DFT (PBEsol) run on InAuSb (space group F-43m, #216) finished: formation energy = -0.07 eV per atom
RPA@r2SCAN run on TiFePb2O6 (space group Fm-3m, #225) finished: formation energy = -1.84 eV per atom